First-principles data

In the lab, unstrained SiC (3C, F-43m) shows a smallest direct gap of 6.0 eV (298 K). At the PBE0 level, zinc-blende silicon carbide (+2.4% [001] uniaxial strain, lateral dimensions fixed) shows a theoretical minimum direct band gap of 6.489 eV.

At the GGA-PBEsol level, lanthanum tantalate [P2/c, no. 13] shows a bulk modulus of 147 GPa.

At the r2SCAN meta-GGA level, AlBAs₂ [I2₁2₁2₁, no. 24] (uniaxial strain ε = -3% along [001]) shows a harmonic mean of the directional hole effective masses of 0.243 mₑ, an energy difference ΔE with respect to the unstrained lattice of 5.801 meV per atom and a uniaxial stress (+ tensile, − compressive) of -3.325 GPa.

At the PBE+D3(BJ) level, BiVTe₄ [P6̄m2, no. 187] shows a unit-cell edge length a of 3.611 Å, a length of lattice vector c of 14.26 Å, a mass density of 7.942 g/cm3 and a nearest-neighbor distance averaged over all atoms of 2.924 Å.

As measured, ZrO2 (baddeleyite, P21/c) has a density of 5.89 g/cm³. At the DFT-LDA level, rutile-type zirconia shows a mass density of 5.458 g/cm3, a nearest-neighbor distance averaged over all atoms of 2.083 Å, a unit-cell edge length a of 4.820 Å, a length of lattice vector c of 3.228 Å and a minimum distance from Zr to any other atom of 2.083 Å.

According to PET-MAD-S 1.6 (machine-learned potential), TaMoC2 [P4/mmm] has a wavenumber of the lowest-lying optical phonon at the Brillouin zone centre (negative if imaginary) of -131.9 cm⁻¹.

At the GGA-PBEsol level, CuPt-ordered GaAlAs₂ [R3m, no. 160] (uniaxial strain ε = +1.5% along [0001]) shows a wavenumber of the lowest-lying optical phonon at the Brillouin zone centre (negative if imaginary) of 64.62 cm⁻¹.

At the GFN1-xTB (tight binding) level, Ge₂Si [P3m1, no. 156] shows a second-order elastic constant C33 of 132.7 GPa, a second-order elastic constant C44 of 33.33 GPa, a ν_VRH of 0.286, an empirical-model Hv of 5.536 GPa, a longitudinal wave speed cL in a polycrystal of 5.479 km s⁻¹ and an isotropic aggregate VS of 2.999 km s⁻¹.